DFT-r2SCAN run on CsPbTlCl6 (P312) finished: enthalpy of formation = -1.36 eV per atom
PET-MAD-S 1.6 (machine-learned potential) run on Y2Ir4GeSi3 (P-4m2), V_Ir^× center (site 2 of 3), pure-element reservoirs, 30-atom supercell finished: formation energy = 2.52 eV
DFT-PBEsol run on Co2PtRh12 (I4/m) finished: calculated E_gap = 0.00 eV
MS-PBEl run on (010)-oriented LiVTiSe4 surface (Cm), slab thickness = 8.7 Å (remark: doubtful) finished: highest spin moment of any atom = 1.757 μ_B
DFT-r2SCAN run on Zr4HfWPd2Si8 (Cm) finished: enthalpy of formation = -0.56 eV per atom
DFT-r2SCAN run on (110)-oriented IrPtSi surface (F-43m), slab thickness = 9.9 Å finished: nearest-neighbor distance averaged over all atoms = 2.414 angstrom, film thickness (nucleus to nucleus) = 7.947 angstrom, shortest interatomic distance = 2.375 angstrom
DFT-r2SCAN run on La3Te2S (P-3m1), V_La^× center (next to 6 Te), pure-element reservoirs, 24-atom supercell finished: formation energy = 1.39 eV
DFT-r2SCAN run on Hf15B3C2N10 (Cm), large pair separation finished: density of states within about 0.4 eV of the Fermi energy = 0.209 states/eV per atom, pair interaction energy (negative = attractive) = 0.028 eV
DFT-PBEsol run on (11-20)-oriented FePt2Ni2 surface (R3m), slab thickness = 5.3 Å finished: vacuum work function = 4.92 eV
DFT-r2SCAN run on BaPdCuGa2 (P4/nmm) finished: density of states within about 0.2 eV of the Fermi energy = 0.446 states/eV per atom
r2SCAN+D3(BJ)+SOC run on (10-10)-oriented Pd6Cu2Ge surface (P-62m), slab thickness = 18.8 Å finished: vacuum work function = 4.74 eV
DFT-PBEsol run on Pd2In3Pb (Fmm2) finished: density of states within about 0.4 eV of the Fermi energy = 0.415 states/eV per atom, highest Γ-point phonon frequency of the simulation cell = 191.6 1/cm, alloy formation enthalpy from the I4/mcm parent compounds PdIn2 and PdPb2 = 6.864 meV per atom
rev-vdW-DF2 run on La2Rh4AlGe3 (P-4m2), V_Rh^× center (site 3 of 3), pure-element reservoirs, 30-atom supercell (remark: doubtful: it includes the strain energy of another functional's geometry) finished: formation energy = 1.43 eV
vdW-DF2 run on SrNiSi2, thin film exposing the (11-20) face, around 10 Å in thickness, indices relative to the ordered structure's axes, outermost Ni exchanged for Pt (remark: doubtful) finished: density of states within about 0.2 eV of the Fermi energy = 0.400 states/eV per atom
PET-OMat-S (machine-learned potential) run on Au3Ag3Al2 (P-62m) finished: lowest optical phonon frequency at Γ (imaginary shown as negative) = 42.08 1/cm
DFT-HSE06 run on (010)-oriented CsNa2H2F surface (Immm), slab thickness = 9.2 Å finished: E_vac − E_CBM = 0.61 eV